First-principles data

When KNaTiGeO5 in P1 is calculated with derived from HSE06, and from the study of self-trapping (r2SCAN, with the carrier's self-interaction removed), with any spin-orbit correction, the theoretical Eg (incl. any SOC shift) − small electron polaron level depth is 3.00 eV. When Rb2CaHgF6 in P21/c is calculated with derived from HSE06, and from the study of self-trapping (r2SCAN, with the carrier's self-interaction removed), with any spin-orbit correction, the theoretical Eg (incl. any SOC shift) − small electron polaron level depth is 2.17 eV.